Calculations on As at an interstitial site in Si (charge 0, spin 1/2, about Cs symmetry, nucleus: Si with 1 As at 2.27 Å and 3 Si at 2.28 to 2.37 Å, 2.27 Å from the atom with the most spin) with HSE yield a spin density integrated over the atom's Voronoi cell of 0.063 electrons, a p-projected spin magnetization within the atom's PAW sphere of 0.025 electrons and a N_d↑ − N_d↓ in the atom's PAW sphere of 0.002 electrons.
Calculations on Si on Hf's site next to interstitial N in monoclinic HfO2 in P21/c (charge 0, spin 1/2, about C1 symmetry, nucleus: O with 1 N at 1.33 Å and 2 Hf at 2.14 to 2.15 Å, 1.33 Å from the atom with the most spin) with r²SCAN on HSE06 geometries (remark: this charge is never the stable one) yield a spin density integrated over the atom's Voronoi cell of 0.178 electrons.
With PBEsol on HSE06 geometries, we obtain for N at an interstitial site next to substitutional F on the C site in 4H-SiC (4H polytype, charge +1, spin 1/2, on the hexagonal site of C, about Cs symmetry, nucleus: F with 1 Si at 1.62 Å, part of the defect, 1.96 Å from the atom with the most spin) (remark: a lower, rearranged state exists) a spin density integrated over the atom's Voronoi cell of 0.084 electrons.
With PBEsol on HSE06 geometries, we obtain for substitutional N on the O site next to substitutional Ge on the Si site in α-quartz SiO2 in P3_221 (charge +1, spin 1, about C1 symmetry, nucleus: Si with 3 O at 1.58 Å and 1 N at 1.81 Å, 1.81 Å from the atom with the most spin) a spin density integrated over the atom's Voronoi cell of -0.006 electrons.
Calculations on substitutional Mg on the Si site in beta-Si3N4 in P6_3/m (charge -1, spin 1/2, about Cs symmetry, nucleus: Si with 4 N at 1.73 Å, 4.17 Å from the atom with the most spin, mean of 2 alike) with PBEsol on HSE06 geometries yield a spin density integrated over the atom's Voronoi cell of 0.000 electrons.